According to HSE06 ΔSCF on r2SCAN+rVV10 geometries, a surface O atom (bonded to H and Zr, and to Al of the adsorbate; 0.2 Å above the adsorbate-free surface's top heavy atom) beside intact adsorbed AlMe2Cl on hydroxyl-covered monoclinic ZrO₂(1̄11) with a bridging OH density of 4.5 × 10¹⁴ cm⁻² (adsorbed at an areal density of 0.75/nm²) (remark: its lab check passed, but had no case like this; partly dissociated, with a bond stretched by over 18%; a bond of the surface opens) has an E_B(O 1s) (adsorbate-free surface E_vac = 0, calibrated to one experimental line) of 536.41 eV and an O 1s core-level shift with respect to the substrate line of 1.78 eV.

At the r2SCAN ΔSCF on r2SCAN+rVV10 geometries level, an O atom (bonded to C) of intact adsorbed CO on clean m-HfO₂(1̄11) (adsorbed at an areal density of 0.76/nm²) (remark: its lab check passed, but had no case like this; less sure, as electrons probably drifted into a level that the hole pulls down) shows an E_B(O 1s) (adsorbate-free surface E_vac = 0, calibrated to one experimental line) of 540.75 eV, an O 1s core-level shift with respect to the substrate line of 5.27 eV and a ΔBE_final(O 1s) vs. substrate peak of 1.52 eV.

According to HSE06 ΔSCF on r2SCAN+rVV10 geometries, a surface O atom (bonded to Si, and to Ga of the adsorbate; 0.4 Å below the adsorbate-free surface's top heavy atom) beside the adsorbed product of the step O-GaEt2* + NH3 → O-GaEt(NH2)* + C2H6 (earlier: GaEt3 binds at O-H and loses Et as C2H6) on α-cristobalite SiO₂(101) with 4.9 Q³ silanols/nm² (adsorbed at an areal density of 0.61/nm²) (remark: its lab check passed, but had no case like this; the product may have lower forms) has an E_B(O 1s) (adsorbate-free surface E_vac = 0, calibrated to one experimental line) of 536.82 eV and an O 1s core-level shift with respect to the substrate line of -1.13 eV.

At the HSE06 ΔSCF on r2SCAN+rVV10 geometries level, a surface O atom (bonded to H and Zn, and to In of the adsorbate; donating an H bond to O; 0.5 Å above the adsorbate-free surface's top heavy atom) beside the adsorbed product of the step O-InMe(dmp)* + H2O → O-In(OH)(dmp)* + CH4 (earlier: InMe2(dmp) binds at O-H and loses Me as CH4; dmp = 3-dimethylaminopropyl) on hydroxylated wurtzite ZnO(0001), with 5.6 bridging OH per nm² (coverage 0.92 per nm²) (remark: its lab check passed, but had no case like this; the slab has an unscreened polarization field; the slab's own field lowers the top's lines by roughly 0.2 eV against the substrate's; the product may have lower forms) shows an E_B(O 1s) (adsorbate-free surface E_vac = 0, calibrated to one experimental line) of 533.98 eV and an O 1s core-level shift with respect to the substrate line of 0.86 eV.